First-principles data

formula & symmetry & case & functional & result \\
\hline
WMoO6 & Cmmm & - & PET-OMat-S (machine-learned potential) & cell volume per atom 15.4 Å3/atom \\
Al$_4$GaScN$_6$ & Cm, monoclinic & - & PBE0 & computed lowest direct bandgap 5.661 eV \\
WSSe & R3m, rhombohedral & +0.75% biaxial strain in the (0001) plane & SevenNet-l3i5+D3(BJ) (machine-learned potential) & cell volume per atom 18.4 Å3/atom \\
ordered Hg$_{0.2}$Zn$_{0.8}$S$_{0.8}$Se$_{0.2}$ & R3m, rhombohedral & - & MACE-MPA-0 (machine-learned potential) & G$_{VRH}$ 26.15 GPa; polycrystalline Young's modulus (Hill) 68.66 GPa; C11 96.03 GPa; C12 46.25 GPa; C13 37.32 GPa; C33 117.4 GPa \\